First-principles data

A F substitutional (FC) in C [Fd-3m, #227] (charge +1, no free-carrier scattering, 1e20 defects/cm³) was studied in PBEsol (partly with r2SCAN force constants) + T-matrix and Boltzmann transport (remark: the same calculation in r2SCAN missed its lab check on dopants that give free carriers; from a small supercell, whose images affect the defect strongly), where its lattice thermal conductivity at 300 K (free paths limited by boundaries to 20 nm) equals 65.4 W/(m K), its lattice thermal conductivity at 300 K (free paths limited by boundaries to 100 nm) equals 179 W/(m K) and its lattice thermal conductivity at 300 K (free paths limited by boundaries to 1000 nm) equals 354 W/(m K).
A C atom (in C5H16NSi, which has no bond to the surface; bonded to 3 H and N; one of 2 alike) of reacted SiMe3(NMe2) (turned into C5H16NSi (with H from the slab, with no bond to the surface)) on hydroxylated anatase TiO2(001), with 4.7 terminal OH per nm² (coverage 0.78 per nm²) was studied in r2SCAN ΔSCF on r2SCAN+rVV10 geometries (remark: not checked against measurements; the real surface's full reconstruction is left out; other products may be lower), where its core-level C 1s binding-energy shift (relative to C bonded to 3 H and N in gaseous SiMe3(NMe2)) equals 0.96 eV, its initial-state part of the C 1s shift (relative to C bonded to 3 H and N in gaseous SiMe3(NMe2)) equals 2.00 eV and its final-state (screening) part of the C 1s shift (relative to C bonded to 3 H and N in gaseous SiMe3(NMe2)) equals -1.04 eV.
A Si dopant on an O site (SiO) in Cu2O [Pn-3m, #224] was studied in r2SCAN with HSE06 band edges (remark: spin-orbit coupling matters here, and is left out), where its transition level above valence band (+1/0) equals 0.63 eV and its transition level below conduction band (+1/0) equals 1.41 eV.
NiAs-type SnCu [P63/mmc, #194] ((0001) top surface, current in that plane and perpendicular to [11-20], single crystal with fully diffuse surfaces) was studied in r2SCAN + a Boltzmann size-effect model (remark: not checked against measurements; its bulk resistivity comes from a calculation that missed its lab check), where its square-wire resistivity at 295 K (5 nm wide) equals 23.7 μΩ cm, its square-wire resistivity at 295 K (10 nm wide) equals 14.5 μΩ cm and its square-wire resistivity at 295 K (20 nm wide) equals 9.86 μΩ cm.
the aqueous cleavage of the In-O bond of In(OH)2(H2O)-OSn(OH)3 (a cluster model of an oxide of In, Ga, Zn or Sn, such as IGZO or ITO) by H2O2 (keeping its O-O bond) (3 further explicit waters, etchant at 1 mol/L, a path on which the metal first binds the new group) was studied in LC-ωPBE-D3(BJ)/SMD//B3LYP-D4 (remark: this method missed its lab check; includes the metal's uptake of water; the metal may hold too few waters; forms with a further bridge, which can be much lower, were left out), where its Gibbs energy of the product complex relative to the separated reactants (25 °C) equals -42.5 kJ/mol.
The band of the antisymmetric Mo-O stretch of O bonded to Mo (one mode per cell) at the reacting site after the step N-H* + MoO2Cl2 → N-MoO2Cl* + HCl on Si(100)-2×1 saturated with one NH2 and one H per dimer (NH2 groups aligned on one side of the row) (1.2 nm² cell) was studied in PBEsol (remark: not checked against measurements; the product may have lower forms; rough, from few k-points), where its infrared intensity (per cell, summed over both in-plane directions) equals 210 km/mol.
HfO2 in the tetragonal P42/nmc phase with 6.25% titanium substitution on the cation sublattice (clamped to the polar phase's (111) plane at +2% biaxial strain, in its own lowest orientation, one quasi-random Hf30Ti2O64 cell) was studied in LDA (remark: the same calculation in r2SCAN+rVV10 missed its lab check; the tetragonal cell is distorted, and is tetragonal only on average), where its energy relative to the polar Pca21 film equals 29.8 meV per formula unit.
anatase TiO2 with 4 interstitial H and 1 Ti vacancy in 8 formula units (lowest arrangement found, stress-free) was studied in r2SCAN+rVV10 (remark: this method missed its lab check; these methods wrongly put other TiO2 phases below rutile), where its energy relative to the rutile phase equals 14.5 meV per formula unit.
Within r2SCAN+rVV10, a free-standing (111) film of 8 cation layers cut from polar orthorhombic (Pca21) ZrO2 (polar axis c, with 1 × (OH⁻ added on the positive face and H⁺ added on the negative face) per 46 Å² cell) (remark: not checked against measurements) is found to have a mean bond length of O bound to 2 cations (at the polarization's positive face) of 2.03 Å, a mean Bader charge of O bound to 2 cations (at the polarization's positive face) of -1.28 e, a mean bond length of O bound to 3 cations (at the polarization's positive face) of 2.19 Å, a mean Bader charge of O bound to 3 cations (at the polarization's positive face) of -1.33 e, a mean bond length of O bound to 4 cations (at the polarization's positive face) of 2.20 Å and a mean Bader charge of O bound to 4 cations (at the polarization's positive face) of -1.35 e.
Within ωB97M-V/SMD//B3LYP-D4, the aqueous reaction Si(NH2)2(OH)-NHSiH3 + HF + H3O⁺ (Si–N cleavage, silicon nitride cluster model) (3 further explicit waters, etchant at 1 mol/L, its parts already together, associative path) (remark: this method missed its lab check; the change with temperature is unreliable; probably overstates the barrier, as another protonated group would leave first; ωB97M-V's Si-N barriers are far below those from measured etch rates) is found to have a Gibbs energy barrier at 80 °C (largest rise from the reactants or any minimum reached first) of 35.1 kJ/mol and a log10 of the Eyring rate per bond in s⁻¹ (80 °C, 1 mol/L of preassociated etchant) of 7.7.
Al(CH3)3Cl_ads + MoO2Cl_ads → Al(CH3)2Cl_ads + MoO2(CH3)Cl_ads over Mo(111) was studied in r2SCAN+rVV10//rev-vdW-DF2 (remark: the same calculation in rev-vdW-DF2 missed its lab check; close to its periodic image, so may depend on the cell's size; the barrier may be far too high, as the path may not begin at the reactant's lowest pose; only an estimate, as no saddle converged; further bonds break past the saddle), where its activation barrier from the separately adsorbed reactants equals 1.00 eV.
the gas-phase dissociative ionization e⁻ + SiF3(OMe) → SiF3 + OCH3⁺ (rearranged) + 2 e⁻ was studied in ωB97M-V//ωB97X-D3(BJ) (remark: not checked against measurements), where its thermochemical threshold energy at 0 K equals 12.56 eV.
The reaction O-H* + AlHMe2 → O-AlMe2* + H2 (AlHMe2 = hydridodimethylaluminium) on SiOCH, modeled as methylated amorphous SiO2 with 2.8 Si-CH3 and 1.4 OH per nm² (1.45 nm² cell, gas at 10 Pa) was studied in transition-state theory on r2SCAN+rVV10 (remark: this method missed its lab check on sticking probabilities; one patch of a glass that a learned potential made; the slab may have a lower form), where its Arrhenius activation energy of the reaction from the adsorbed state (250 °C) equals 0.30 eV, its log10 of the prefactor of the reaction from the adsorbed state in s⁻¹ (250 °C) equals 12.8, its log10 of the rate constant of the reaction from the adsorbed state in s⁻¹ (250 °C) equals 9.9, its log10 of the reverse rate constant in s⁻¹ (250 °C) equals -0.6 and its log10 of the reaction probability per collision (250 °C) equals 0.0.
Within r2SCAN+rVV10, a freestanding (112)-oriented tetragonal HfO2 (P42/nmc) thin film with a thickness of 8 cation layers (indexed on a 3.6 × 3.6 × 5.2 Å cell, with 3 × (O added as a peroxide) on each face per 36 Å² cell) (remark: not checked against measurements; it may have no barrier to the lower form; only metastable; the k-mesh can miss a band edge) is found to have an ionisation energy (mean of both faces) of 7.29 eV, an electron affinity (mean of both faces) of 4.14 eV and a theoretical band gap (counting any surface states) of 3.1 eV.
Within ωB97M-V/SMD//B3LYP-D4 with no outer waters, aqueous [Co(CH2N5)2(H2O)4] (octahedral, quartet, ligand bound by 2 ring N; ligand, in any protonation state: 5-aminotetrazolate) is found to have a HOMO energy of -8.862 eV, a LUMO energy (may be a diffuse state) of 0.679 eV, a continuum solvation energy of -180.5 kJ/mol and a dipole moment of 8.63 D.
P21/c ZrO2 with 37.5% of the cations replaced by Ti (stress-free, one quasi-random Zr20Ti12O64 cell) was studied in LDA, where its mean static permittivity (at fixed strain) equals 24.5, its lowest principal static permittivity (at fixed strain) equals 18.3, its middle principal static permittivity (at fixed strain) equals 25.4 and its highest principal static permittivity (at fixed strain) equals 29.7.
Within r2SCAN+rVV10, a single W adatom on one layer of pseudomorphic Ag on Ru(0001) (remark: this method missed its lab check on metal adatoms; the adatom is metastable, as it's lower once it enters or rearranges the surface; the added element's arrangement is assumed) is found to have an adsorption energy from the free atom (negative if bound) of -2.464 eV.
a shorted capacitor of wurtzite Al0.67Sc0.33N (0001) between SrO-ended SrMoO3(001) electrodes (8 cation planes thick, ordered alloy with zigzag chains of the rarer cation, cubic perovskite SrMoO3 strained to fit the film, abrupt single-domain model, at the interface that the polarization points toward) was studied in r2SCAN+rVV10 (remark: not checked against measurements; an electrode reconstructed), where its areal density of contacts from the film's Sc to the electrode's Sr equals 7.2 per nm², its shortest length of contacts from the film's Sc to the electrode's Sr equals 3.34 Å and its mean length of contacts from the film's Sc to the electrode's Sr equals 3.58 Å.
Within ωB97M-V with measured sublimation enthalpies, the reaction 1/2 [RhCl(CO)2]2(g) + 1/2 SiH4(g) → Rh(s) + 1/2 SiCl2(g) + 2 CO(g) + H2(g) (remark: this method missed its lab check) is found to have a reaction enthalpy at 298 K of 0.45 eV.
an interstitial O2 molecule in amorphous In-Ga-Zn oxide (In:Ga:Zn = 2:1:2) (at a site beside a void where it rests at charge 0 as a triplet O2 molecule, with O bonded to no metal, and O bonded to Zn at 2.44 Å) was studied in HISS (remark: a learned potential made the glass; not checked against measurements, and a related check on crystals missed; one site in one model; includes a lasting rearrangement of the glass), where its effective correlation energy U equals 0.53 eV.
Within ωB97M-V//ωB97X-D3(BJ), gaseous CF3OCF=CF2 (name: perfluoro(methyl vinyl ether)) is found to have a change in the cation's energy on relaxing from the neutral's geometry of -1.03 eV.
A Te dopant on a Sb site (TeSb) in GaSb was studied in r2SCAN+rVV10, where its Bader charge of the Te atom (defect charge +1) equals -0.53 e.
Within r2SCAN on HSE06 geometries, a Cl dopant on a N site (ClN) in AlN (charge -1, spin 1/2, about Cs symmetry, nucleus: Al with 4 N at 1.92 to 2.03 Å, 2.69 Å from the atom with the most spin) (remark: the isotropic part lacks core polarization) is found to have an isotropic ²⁷Al hyperfine coupling a of -32.1 MHz and an axial ²⁷Al hyperfine coupling b (A∥ = a + 2b) of -3.05 MHz.
Within rev-vdW-DF2 on r2SCAN+rVV10 geometries, one H2O molecule in amorphous carbon hydrogenated to 36 at.% H (model composition C96H54) (at one cell's bottleneck, in a ring of 24 C atoms, centred 1.65 Å from the nearest atom of the undisturbed glass, closest contact H to C 1.77 Å) (remark: not checked against measurements; the glass is a bond-switching model; for the intact gas, which may also react with the glass) is found to have a barrier to permeation (highest point of the easiest path through the glass, relative to the free gas) of 0.74 eV and a barrier to diffusion (highest point of the easiest path through the glass, relative to the lowest site) of 1.24 eV.